Calculated properties

Si3Ge2Sn (space group #156) | DFT (r2SCAN) | electronic density of states near the Fermi level (within about 0.4 eV): 0.074 states/eV per atom
CoNiCu (space group #156) | DFT (r2SCAN) | electronic density of states near the Fermi level (within about 0.4 eV): 0.879 states/eV per atom | spin polarization P close to the Fermi level: -67.95 % | largest on-site spin moment: 1.904 Bohr magnetons